PBEsol run on carborundum (SiC) (space group No. 38), (010)-oriented surface, 15.7 Å thick film finished: surface energy per unit area = 2.34 J/m2 [expt.: SiC (phase not stated): mean surface energy 2.8 J/m² (ceramic)]
r2SCAN+D3(BJ) run on Hf2VS6 (space group R-3), sheet, 1 layer finished: work function Φ = 6.33 eV
HSE06 run on copper zinc tin sulphide (Cu2ZnSnS4) (space group No. 82), Hf-for-Zn substitution, substituted fraction x = 1/5 (remark: doubtful) finished: computed largest spacing between adjacent energy levels near the Fermi level = 1.020 eV
HSE06 run on CsRbSc2S4 (space group Pm) finished: crystal density = 3.596 g/cm³, mean nearest-neighbour (NN) spacing = 2.788 Å, avg. distance from Cs to its 13 NNs = 3.643 Å, avg. distance from Rb to its 13 NNs = 3.633 Å
r2SCAN run on FrTl2F7 (space group No. 65), neutral vacancy on the F sublattice (5-fold site), 30-atom supercell, referenced to the pure elements finished: formation energy = 2.95 eV
rVV10 run on Na2TlInS4 (space group No. 10), neutral vacancy on the Tl sublattice, 32-atom supercell, referenced to the pure elements (remark: doubtful: it includes the strain energy of another functional's geometry) finished: formation energy = 3.70 eV
BLYP run on Mg2RuH6 (space group No. 225), (111)-oriented surface, 15.2 Å thick film finished: VBM depth below vacuum = 5.01 eV
r2SCAN run on Mg2Cd3S4Te (space group R3m), neutral Mg vacancy (next to 1 S and 3 Te), 40-atom cell finished: computed electronic gap between occupied and empty levels = 0.000 eV